Simulation summary

Calculations on H2O adsorbed on a full inhibitor layer of methanesulfonic acid (bound by MeSO3H + OH* → CH3SO3* + H2O; 3.4 per nm²) on amorphous SiO2 with 4.1×10¹⁴ OH/cm² (in-plane cell area 1.45 nm², pressure of the gas 10 Pa) with transition-state theory on HSE06-D3(BJ)//r2SCAN+rVV10 (remark: r2SCAN+rVV10 missed its lab check on layers' densities and losses; one patch of a glass that a learned potential made; the slab has a lower form) yield a log10 of the equilibrium site occupancy (fraction of sites) by the intact molecule at 250 °C, neglecting reactions of -6.1.